DFT results

| formula | space group | case | method | remark | result |
|---|---|---|---|---|---|
| monoclinic O$_{7}$PbTi$_{3}$ | P2$_{1}$/m | interstitial Pb (Pb$_{i}$), under the most favorable growth conditions for the defect | r2SCAN with HSE06 band edges | further charges may be stable | defect formation energy at the valence band maximum (q = +4) -3.25 eV; defect formation energy at the valence band maximum (q = +2) -1.08 eV |
| tetragonal AuGaTi$_{2}$ | P4/mmm | - | DFT-r2SCAN | - | Θ$_{CW}$ 321 K |
| orthorhombic Ir$_{2}$MgO$_{6}$Pd | Cmmm | - | DFT-r2SCAN | - | spin-wave stiffness 426 meV Å²; exchange stiffness A 2.6 pJ/m |
| hexagonal AuInS$_{2}$ | P6$_{3}$/mmc | 197Au Mössbauer spectrum | DFT-r2SCAN | - | ΔE$_{Q}$(Au) -5.29 mm/s; main component V$_{zz}$ of the EFG tensor at Au -49.9 ×10²¹ V/m²; η$_{Q}$(Au) 0.00 |